- Ge₂N₂O (Cmc2₁), (010) surface plane, 11.6 Å thick layer: HSE06@PBE calculated band gap 3.2 eV
- AlInPAs (R3m), (112̄0) surface plane, 8.1 Å thick layer: RPBE calculated smallest direct gap 1.695 eV
- AlGaNP (P3m1), (112̄0) surface plane, 5.3 Å thick layer: LAK electron affinity 4.1 eV
- GaB5P3As3 (P3m1), Pb substituting for B (site 3 of 5), 1 in 15: GGA-PBEsol density of states within about 0.4 eV of the Fermi level 0.133 states/eV per atom
- GeSi₅ (P3m1), (112̄0) surface plane, slab thickness 3.9 Å, H-passivated: optB88-vdW ionization energy 5.3 eV
- Mg₃Pb₂SnSe₆ (C2/m), (010) surface plane, 12.4 Å thick layer: PBE0@PBE calculated band gap 2.0 eV
- B1 gallium mononitride: GGA-PBE calculated band gap 0.4 eV; vs expt.: GaN (P63mc): band gap = 3.39 eV (300 K)
- CoNiCu (Imm2), (100) surface, 6.1 Å film: GGA-PBEsol work function 4.6 eV